Computed values

AsBrTe [P2₁/m, monoclinic]
functional: r2SCAN+D3(BJ)
calculated energy gap: 0.8 eV

Hf₄Se₆SnTe₄ [P3m1, trigonal]
functional: r2SCAN+rVV10
near-Fermi-level density of states (DOS, window half-width ≈ 0.4 eV): 0.153 states/eV per atom

C₄O₂S₄ [P2₁/c, monoclinic]
functional: LDA
calculated energy gap: 2.4 eV

LaHgPb intermetallic [P6₃mc, hexagonal]
functional: HSE06
frequency of the lowest Γ-point optical mode (negative values denote imaginary frequencies): -28.60 cm⁻¹